First-principles data

a Ge dangling bond (backed by two Si and one Ge) with B in place of the Ge near the interface of SiO2 on relaxed Si0.5Ge0.5(001) (0.9 Å deep in Si0.5Ge0.5, measured from interface 1) was studied in HISS (remark: one site in one model; shallow levels aren't counted), where its equilibrium charge state with EF = E_VBM of Si0.5Ge0.5 equals 0.00 e and its favored charge state under n-type-limit conditions, EF = EC of Si0.5Ge0.5 equals -1 e.